DFT results

When the (20-23) surface of NiAs-type MgSe (P63/mmc) is calculated with r²SCAN, the surface energy is 0.65 J/m2. When orthorhombic Li₂CuVO₄(120) surface (Pmn2₁, orthorhombic) is calculated with r²SCAN, the surface energy is 0.54 J/m2. When Pu2C3-type La₂C₃(411) surface is calculated with r²SCAN, the surface energy is 0.91 J/m2. We ran r²SCAN on cubic Na₁₂MgZn₁₂In₄Ge₁₆(211) surface (I4̄3m, cubic) (remark: perhaps lowered by a distortion) and found that its surface energy is 0.27 J/m2. When triclinic NaMoO₂(101̄) surface (P1̄, triclinic) is calculated with r²SCAN (remark: may be polar), the surface energy is 1.65 J/m2. When orthorhombic YTaIr₂Sb₂(110) surface (Pmn2₁, orthorhombic) is calculated with r²SCAN, the surface energy is 1.66 J/m2. When the (100) surface of Hf7ZrO16 (P1) is calculated with r²SCAN, the surface energy is 1.45 J/m2. When tetragonal AgGaSi₂P₄(100) surface (I4̄, tetragonal) is calculated with r²SCAN, the surface energy is 1.03 J/m2. We ran r2SCAN+rVV10 on rhombohedral Po₃Te₂(011̄5) surface (R3̄m, rhombohedral) and found that its surface energy is 0.31 J/m2. We ran r2SCAN+rVV10 on monoclinic ordered AgInTe₀.₅Se₁.₅(210) surface (C2, monoclinic) and found that its surface energy is 0.47 J/m2. We ran r²SCAN on chalcopyrite ZnGeSb₂(101) surface (I4̄2d, tetragonal) (remark: may be polar) and found that its surface energy is 0.64 J/m2. We ran r2SCAN+rVV10 on rhombohedral K₆LiCu₃Si₂As₆(022̄1) surface (R32, rhombohedral) and found that its surface energy is 0.53 J/m2.